[r²SCAN+SOC] Cs2Cd2Cl3I3 in P-4m2, No. 115 (remark: doubtful: it includes the strain energy of another functional's geometry): formation enthalpy = -1.5 eV per atom
[PET-MAD-S 1.6 (machine-learned potential)] monoclinic HfO2, (001) in-plane biaxial strain of +2.4%: E_strain = 16.91 meV per atom, mean in-plane stress (negative in compression) = 9.557 GPa
[SCAN] MnFeNiAl in F-43m, No. 216: maximum spin magnetic moment on a single atom = 2.921 μB
[DFT (PBEsol)] ThCN in C2/m, No. 12, (100) in-plane biaxial strain of -1%: V/N = 16 Å³/atom